Q: What does HSE06 give for Y at the Hf position neighboring Mg at the Hf position in monoclinic hafnium oxide (P2<sub>1</sub>/c, monoclinic) (charge 0, spin 1/2, about C1 symmetry, nucleus: O with 1 O at 1.32 Å, 1 Hf at 2.26 Å and 1 Y at 2.39 Å, 1.32 Å from the atom with the most spin)?
A: The isotropic ¹⁷O hyperfine coupling a is -41.7 MHz, the axial ¹⁷O hyperfine coupling b (A∥ = a + 2b) is -73.8 MHz, the net spin on the atom (in its Voronoi cell) is 0.407 electrons, the net s spin on the atom (in its PAW sphere) is 0.008 electrons and the net p spin on the atom (in its PAW sphere) is 0.344 electrons.

Q: What does PBEsol on HSE06 geometries give for Hf at the Al position neighboring Ga at the Al position in alpha-alumina (R-3c, rhombohedral) (charge 0, spin 1/2, about C3 symmetry, nucleus: O with 2 Al at 1.80 Å and 1 Hf at 2.04 Å, 2.42 Å from the atom with the most spin, mean of 3 alike) (remark: this charge is never the stable one)?
A: The isotropic ¹⁷O hyperfine coupling a is -49.2 MHz, the axial ¹⁷O hyperfine coupling b (A∥ = a + 2b) is -14.6 MHz, the quadrupole coupling eQVzz/h of ¹⁷O is -2.72 MHz and the net spin on the atom (in its Voronoi cell) is 0.102 electrons.